DFT results

With GAM, we obtain for ScMnCo4 (F-43m) a mean atomic volume of 13.5 Å^3/atom. With optB86b-vdW, we obtain for Pt2AgIn (P4/mmm) (remark: without LO-TO splitting) a highest Γ-point phonon frequency of 182 cm-1.